DFT results

When cubic Cd₁₂Zn₃SnSe₁₆ [I-43m, no. 217] (substrate: InAs(001)) is calculated with r2SCAN+rVV10, the strain at the best simple match to InAs(001) is 22.7 % and the smallest cell that fits InAs(001) within 2% is 148 Å².